## Cu2ZnSiO4 [P-3m1]
DFT-PBE results
formation energy per atom: -1.0 eV atom⁻¹

## tetragonal BaCdPF [P4/nmm]
DFT (LDA) results
remark: doubtful
low-frequency dielectric constant: 17

## trigonal CaBe2As2 [P-3m1], uniaxial strain ∥ [0001]: -1%
DFT-r2SCAN results
average volume per atom: 18 Å³/atom

## orthorhombic KLaHf2O6 [Amm2]
HSE06@PBE results
calculated E_g: 5.6 eV

## orthorhombic ordered InP0.8As0.2 [Imm2]
RPBE results
calculated E_g: 0.3 eV

## Ca3NF3 [Pm-3m]
DFT-PBEsol results
remark: without LO-TO splitting
top zone-centre optical mode: 366 cm^-1

## ScCu2 [P6/mmm], at 3 GPa
vdW-DF-cx results
minimum optical phonon frequency ω_min at the Γ point (imaginary modes negative): 109.2 cm^-1

## Ta4Ti3C7 [Cm]
SevenNet-0 (machine-learned potential) results
average volume per atom: 11 Å³/atom

## hexagonal VWSe4 [P-6m2]
rSCAN results
magnetic moment: 0.2 Bohr magnetons per atom

## rhombohedral Li2Co3VO8 [R-3m]
PBE+U results
formation energy per atom: -1.8 eV atom⁻¹

## orthorhombic TaNb3As2Bi2 [Pmm2]
DFT-PBEsol results
calculated E_g: 0.0 eV

## antiperovskite La3AlC, under biaxial strain of +1.5% in the (001) plane
DFT-PBE results
calculated E_g: 0.0 eV